Crystal  Space group  Case  Method  Computed lowest direct band-gap energy E_dir [eV]  experiment
rutile titanium(IV) oxide  -  +2.4% (110) biaxial strain, out-of-plane dimension fixed  HSEsol  3.137  unstrained TiO2 (rutile, P42/mnm): smallest direct gap 3.2 eV
SnPbCs2Cl6  P4/m  -2% [110] uniaxial strain  HSE06@PBE  1.904  -